- Ti3IrN (Imma), face: (1 2 1): r2SCAN surface energy of the lowest termination of (121) 2.35 J/m², work function of the lowest termination of (121) 2.85 eV